DFT results

PBEsol run on CaLa2O6Zr (space group P21/c) finished: calculated band gap = 4.20 eV
r2SCAN+SOC run on Nb2VAu (space group P4/mmm) finished: density of states N(E) averaged over approximately E_F ± 0.2 eV = 0.857 states/eV per atom, mean carrier speed at the Fermi energy = 3.744 10⁵ m/s
TASK run on MgAg2SiS4 (space group I-42m), neutral Mg-on-Si antisite, 32-atom cell (remark: doubtful: the moment doesn't fit the electron count, so bands are partly filled on this k-mesh) finished: calculated widest gap in the density of states around E_F = 2.862 eV, calculated energy gap between occupied and unoccupied states = 0.000 eV
HISS run on O4VW(001) surface (space group P-421m), d_slab = 11.1 Å (remark: doubtful: it includes the strain energy of another functional's geometry) finished: surface energy = -0.54 J/m2
r2SCAN+SOC run on Cu2SnTe3 (space group Cm), Ir replacing Sn (Ir_Sn), substitution level 1/5 finished: density of states N(E) averaged over approximately E_F ± 0.4 eV = 0.276 states/eV per atom
r2SCAN run on Fe2Pd6V(010) surface (space group Fmmm), d_slab = 11.2 Å (remark: doubtful) finished: mean nearest-neighbour (NN) spacing = 2.615 angstrom, geometric slab thickness excluding atomic radii = 9.172 angstrom, shortest interatomic distance = 2.600 angstrom
HISS run on SrPdAgSi2 (space group I-4m2), La substituting for Sr, 1 in 5 finished: density of states N(E) averaged over approximately E_F ± 0.4 eV = 0.319 states/eV per atom
r2SCAN+D3(BJ)-ATM run on Ba2InO6Pt (space group Fm-3m), C replacing O (C_O), substitution level 1/24 finished: density of states N(E) averaged over approximately E_F ± 0.4 eV = 0.455 states/eV per atom